{"formula": "TlNiPuCl6", "sg": "P-31c", "xc": "r²SCAN+U", "net magnetic moment [μB/atom]": 0.00}
{"formula": "SrRh6Sn3Sb", "sg": "P-6m2", "xc": "r2SCAN", "states at the Fermi level per eV per atom of its element (Sr 4d)": 0.24, "states at the Fermi level per eV per atom of its element (Rh 4d)": 0.42, "states at the Fermi level per eV per atom of its element (Sn 5s)": 0.046, "states at the Fermi level per eV per atom of its element (Sn 5p)": 0.18, "states at the Fermi level per eV per atom of its element (Sb 5s)": 0.078, "states at the Fermi level per eV per atom of its element (Sb 5p)": 0.15}
{"formula": "Li2CaUSe4", "sg": "P2/m", "xc": "r2SCAN", "mean Bader basin volume (Li) [Å³]": 4.2, "mean Bader basin volume (Ca) [Å³]": 13.5, "mean Bader basin volume (U) [Å³]": 20.7, "mean Bader basin volume (Se) [Å³]": 37.0}
{"formula": "K2NaTlCl6", "sg": "P21/c", "xc": "r²SCAN+rVV10", "hole mass (at 7° from c) [m_e]": 4.5, "hole mass (along b) [m_e]": 11, "hole mass (at 7° from the normal to the bc plane) [m_e]": 12}